Computed values

Formula, Space group, Functional, Result
ordered In0.5Al0.5N, P4/mmm, MACE-MPA-0 (machine-learned potential), VRH shear modulus G 124.9 GPa; E_Hill 314.5 GPa; elastic stiffness c11 395.7 GPa; elastic stiffness c12 86.54 GPa; elastic stiffness c13 159.1 GPa; elastic stiffness c33 357.6 GPa
In4AsN3, P-43m, PET-MAD-S 1.6 (machine-learned potential), VRH shear modulus G 41.38 GPa; E_Hill 109.8 GPa; elastic stiffness c11 140.3 GPa; elastic stiffness c12 88.20 GPa; elastic stiffness c44 56.43 GPa; Voigt-Reuss-Hill Poisson ratio ν_VRH 0.327
AlScYN3, P3m1, PBE, VRH shear modulus G 112.1 GPa; E_Hill 281.1 GPa; elastic stiffness c11 350.8 GPa; elastic stiffness c12 125.5 GPa; elastic stiffness c13 86.70 GPa
In8CoLa2, P4/mmm, PET-OMat-S (machine-learned potential), VRH shear modulus G 30.66 GPa; E_Hill 77.86 GPa; elastic stiffness c11 97.38 GPa; elastic stiffness c12 32.74 GPa; elastic stiffness c13 37.98 GPa; elastic stiffness c33 95.06 GPa